DFT results

When the surface reaction CCHCHCHCHC_ads → CHCHCHC_ads + CHC_ads on C54 TiSi2(111), Si termination is calculated with harmonic transition-state theory on rev-vdW-DF2 (remark: this method missed its lab check on barriers; the barrier may be far too high, as the path may not begin at the reactant's lowest pose), the log10 of the forward rate constant in s⁻¹ at 200 °C is 2.2, the log10 of the forward rate constant in s⁻¹ at 300 °C is 4.1 and the log10 of the forward rate constant in s⁻¹ at 400 °C is 5.5.